{"formula": "beta-Si3N4", "sg": "P63/m, hexagonal", "case": "interstitial C (C_i), charge +3, spin 1/2, about Cs symmetry, nucleus: C with 3 N at 1.41 to 1.43 Å and 2 Si at 2.18 Å, part of the defect and with the most spin", "xc": "PBEsol on HSE06 geometries", "¹³C Fermi contact term a [MHz]": 193, "dipolar ¹³C hyperfine coupling constant T (A∥ = a_iso + 2T) [MHz]": 54.8, "Voronoi spin population of the atom [electrons]": 0.487}
{"formula": "Ru(C2H5)Cp(CO)2 adsorbed on Ru(0001) precovered with 1.9 (Cp) per nm²", "case": "1.59 nm² cell", "xc": "r2SCAN+rVV10//rev-vdW-DF2", "remark": "the same calculation in rev-vdW-DF2 missed its lab check on clean surfaces", "adsorption energy E_ads (negative = bound) [eV]": -3.31, "change in adsorption energy relative to the clean surface (positive = weaker binding) [eV]": 0.00}
{"formula": "monoclinic ZrO2", "case": "S dopant on an O site (S_O), on the 4e site with 3 Zr + 1 O neighbours at a mean 2.21 Å", "xc": "DD-RSH-CAM", "remark": "an unsure finite-size correction", "charge-state transition level (+6/+4) referenced to the VBM [eV]": 2.19, "charge-state transition level (+6/+4) under the CBM [eV]": 4.10}
{"formula": "Al(CH3CH(CH2)CH3)F2 adsorbate on Al3Ti(110) with Al termination", "xc": "RPBE//rev-vdW-DF2", "remark": "the same calculation in rev-vdW-DF2 missed its lab check on binding energies", "ΔG of adsorption at 200 °C and a pressure of 10 Pa, harmonic adsorbate model [eV]": 0.32, "ΔG of adsorption at 300 °C and a pressure of 10 Pa, harmonic adsorbate model [eV]": 0.60, "ΔG of adsorption at 400 °C and a pressure of 10 Pa, harmonic adsorbate model [eV]": 0.88}
{"formula": "BuNH2 adsorbed on hydroxylated anatase TiO2(001), with 4.7 terminal OH per nm²", "case": "coverage 0.78 per nm², intact", "xc": "HSE06-D3//r2SCAN+rVV10", "remark": "not checked against measurements; the real surface's reconstruction is left out; at best metastable, as a reacted form is lower in r2SCAN+rVV10", "adsorption energy (negative if bound) [eV]": -1.29}
{"formula": "non-crystalline In-Zn oxide of metal composition In:Zn = 1:3", "case": "O atom (bonded to 2 In and 2 Zn; to 3 In and 2 Zn without the defect; 3.57 Å from the defect) at interstitial H (charge -1; as a hydroxyl; nearest metals Zn at 2.4 Å, Zn at 2.4 Å, In at 2.5 Å, In at 2.6 Å and Zn at 3.4 Å)", "xc": "HSE06 on r2SCAN geometries", "remark": "such values missed their lab check; a learned potential made the glass; it may ionize in a larger cell; metals trap two of the electrons, and in HSE06 such forms are almost never as stable as charge +1", "nuclear quadrupole coupling constant C_Q of ¹⁷O [MHz]": 1.39}
{"formula": "entrance-channel complex of the gas-phase MoO2Br2 + c-(NHSiH2NHSiH2) → MoO2(NHSiH2NHSiH2Br)Br reaction", "case": "singlet; second reactant: a molecular model of a silazane ring of two Si; surface modeled: silicon nitride", "xc": "ωB97X-D3(BJ)", "r_Mo–Br (bond cleaved in the reaction) [angstrom]": 2.52, "Mayer bond order of the reaction's scissile Mo–Br bond": 0.89, "r_Si–N (bond cleaved in the reaction) [angstrom]": 1.80, "Mayer bond order of the reaction's scissile Si–N bond": 0.84, "Mo–N separation for the bond created by the reaction [angstrom]": 2.23, "bond order (Mayer) of the Mo–N bond formed on going from reactants to products": 0.46}
{"formula": "amorphous InGaZnO4 with a low mass density of 4.75 g cm⁻³", "case": "O atom (bonded to 2 In and 1 Ga at 1.82 to 2.16 Å), defect-free, quenched sample 7", "xc": "LAK on r2SCAN geometries", "remark": "such values missed their lab check; a learned potential made the glass", "nuclear quadrupole coupling constant C_Q of ¹⁷O [MHz]": 4.49}
{"formula": "Sb_S in free-standing monolayer 2H-MoS2", "xc": "rev-vdW-DF2", "q at E_F = E_VBM + E_g/2 [e]": -1}
{"formula": "O vacancy next to 2 substitutional N on 2 neighboring O sites, near the interface of amorphous Al2O3 on amorphous In3GaZn2O8", "case": "0.4 Å into the amorphous Al2O3 from interface 1", "xc": "HSE06", "remark": "one site in one model; this method missed its lab check", "isotropic 14N hyperfine parameter at the most spin-polarized atom in charge state +1 [MHz]": 29.3}
{"formula": "reactant complex of the gas-phase abstraction Ir(MeCp)(chd) + NH2 → Ir(cyclo[C(CH2)CHCHCHCH])(chd) + NH3", "case": "doublet; chd: 1,3-cyclohexadiene", "xc": "ωB97X-D3(BJ)", "r_C–H (bond cleaved in the reaction) [angstrom]": 1.10, "Mayer bond order of the reaction's scissile C–H bond": 0.96, "N–H separation for the bond created by the reaction [angstrom]": 2.61, "bond order (Mayer) of the N–H bond formed on going from reactants to products": 0.00}
{"formula": "bare (111) face of copper", "case": "reaction C4H4N* + H2O → pyrrole + OH* at a full inhibitor layer of pyrrole (bound by pyrrole → C4H4N* + ½ H2; 4.0 per nm²), 1.48 nm² cell, gas at 10 Pa", "xc": "transition-state theory on rev-vdW-DF2//r2SCAN+rVV10", "remark": "r2SCAN+rVV10 missed its lab check on layers' densities and losses; includes a rearrangement of the surface", "Arrhenius activation energy at 250 °C, relative to the adsorbed state [eV]": 0.13, "base-10 logarithm of the unimolecular rate constant from the adsorbed state in s⁻¹ at 250 °C": 11.9}